First-principles data

Q: What does DFT (r2SCAN) give for LaCdIn in P-62m, No. 189?
A: The formation energy per atom is -0.6 eV per atom.

Task: estimate the r2SCAN+rVV10 result for CuGa2Se3I in Cm, No. 8.
Answer: formation energy per atom -0.6 eV per atom

Task: estimate the hybrid DFT (HSE06) result for rock-salt lanthanum phosphide in Fm-3m, No. 225.
Answer: formation energy per atom -1.8 eV per atom
When it is measured, the formation enthalpy is -72.2 kcal/mol (NaCl type).

Task: estimate the DFT (r2SCAN) result for YCuZnP2 in P3m1, No. 156.
Answer: formation energy per atom -0.9 eV per atom

Q: What does r2SCAN+rVV10 give for GeTeSe in I2_12_12_1, No. 24?
A: The formation energy per atom is -0.2 eV per atom.

Task: estimate the r2SCAN+rVV10 result for silver metaphosphate (AgPO3) in P2_1/c, No. 14.
Answer: formation energy per atom -1.7 eV per atom

Task: estimate the DFT-PBEsol result for KRh2Ge2 in I4/mmm, No. 139.
Answer: formation energy per atom -0.4 eV per atom

Q: What does DFT (r2SCAN) give for Li2CuAlAs2 in P-4m2, No. 115?
A: The formation energy per atom is -0.6 eV per atom.

Q: What does DFT (r2SCAN) give for Y3BN3F3 in P6_3/m, No. 176?
A: The formation energy per atom is -2.9 eV per atom.

Q: What does DFT (r2SCAN) give for K2B12H3Br9 in R3, No. 146?
A: The formation energy per atom is -0.7 eV per atom.

Q: What does DFT (r2SCAN) give for CsHfF5 in Pnma?
A: The formation energy per atom is -3.8 eV per atom.

Q: What does hybrid DFT (HSE06) give for LiCuTa2O6 in R3, No. 146?
A: The formation energy per atom is -2.5 eV per atom.